Calculated properties

DFT (r2SCAN) run on gamma-O2Te in P212121, (100) face, slab thickness = 10.7 Å finished: ionization energy = 6.90 eV